Computed values

the reaction CCHCHCHC(C)CHC* + O* → CCHC(C)CHCHCC* + OH* on Ru(0001)
functional: r2SCAN+rVV10//rev-vdW-DF2
remark: the same calculation in rev-vdW-DF2 missed its lab check
activation energy relative to the separately adsorbed reactants: 2.17 eV

surface reaction MoOCl3* + B* ⟶ MoOCl2* + BCl* on the Mo(110) slab
functional: rev-vdW-DF2
remark: this method missed its lab check; only an estimate, as no saddle converged
activation energy relative to the separately adsorbed reactants: 1.13 eV